DFT results

| Formula | Space group | Case | Functional | Remark | m$_{e}$* [m₀] |
|---|---|---|---|---|---|
| BaLa$_{2}$O$_{4}$ | Fd$\bar{3}$m | - | r²SCAN | - | 0.52 |
| Fr$_{2}$S$_{3}$ | Cmc2$_{1}$ | - | GGA-PBEsol | - | 0.63 |
| CsPN2 | Fd-3m | - | TASK | - | 0.40 |
| MgGa$_{2}$Se$_{2}$Te$_{2}$ | C2 | - | GGA-PBEsol | - | 0.17 |
| RbMgAgTe2 | I-4m2 | - | DFT-LDA | - | 0.15 |
| KCaI$_{2}$Br | Cmcm | - | vdW-DF-C09 | - | 0.62 |
| FrTl$_{2}$TaO$_{4}$ | I$\bar{4}$2m | - | MS1 | - | 0.46 |
| NaAlHf$_{2}$O$_{6}$ | R3 | - | HISS+SOC | - | 1.46 |
| Tl3PS3 | R3m | - | GLLB-SC | - | 0.60 |
| Ti$_{2}$Pt$_{2}$GeSn | R3m | - | rSCAN | - | 0.60 |
| NaCuS | P$\bar{6}$m2 | - | r²SCAN | - | 0.15 |
| HfWO$_{5}$ | Amm2 | - | HSE | doubtful | 0.31 |
| MoSnS$_{4}$ | I$\bar{4}$ | - | r2SCAN+rVV10 | doubtful: the gap is so narrow that the bands may be inverted | 0.32 |
| BeHgCdSe$_{3}$ | Imm2 | - | LMBJ | - | 0.16 |
| MnZn3Se4 | P-42m | - | GGA-PBEsol | - | 0.15 |
| CaHfV$_{2}$O$_{8}$ | I$\bar{4}$m2 | - | r²SCAN | - | 1.00 |
| MgCd$_{2}$HgS$_{4}$ | Amm2 | - | r2SCAN+D3(BJ) | - | 0.15 |
| RbPbSbCl6 | P312 | - | MVS | - | 0.89 |
| Ra2SrSeS2 | C2/c | - | r²SCAN | doubtful | 0.44 |
| SbFeO$_{3}$ | Pm | - | HSEsol | not the ground state; doubtful | 2.06 |
| K2PbSSe | P21/m | - | r²SCAN | - | 0.48 |
| Ag$_{2}$ScAlO$_{4}$ | P$\bar{3}$m1 | m/n superlattice, m = 1, n = 1 | GGA-PBEsol | - | 0.49 |
| ScBa$_{2}$TaO$_{6}$ | Amm2 | - | GGA-PBEsol | doubtful | 0.48 |
| Al$_{2}$Se$_{2}$ClBr | Cm | - | rVV10 | - | 0.43 |
| In$_{2}$H$_{2}$O$_{2}$SeS | Pm | - | GGA-PBEsol | - | 0.19 |
| MgSbAs | Pna21 | - | optPBE-vdW | - | 0.45 |
| YSc$_{4}$InN$_{6}$ | P3m1 | - | GGA-PBEsol | - | 0.33 |
| In$_{4}$GeP$_{2}$S | I$\bar{4}$2m | - | r²SCAN | - | 0.06 |
| BaSrZn$_{2}$O$_{2}$S$_{2}$ | P3m1 | - | r2SCAN+D3(BJ) | - | 0.27 |
| Y$_{3}$Sc$_{2}$Al$_{2}$N$_{7}$ | I4/mmm | - | HSE12s | - | 0.27 |
| Zn$_{2}$ZrO$_{4}$ | Pbam | - | GGA-PBEsol | - | 0.34 |
| Rb$_{2}$ScInI$_{2}$Br$_{4}$ | P$\bar{1}$ | - | GGA-PBEsol | doubtful | 0.96 |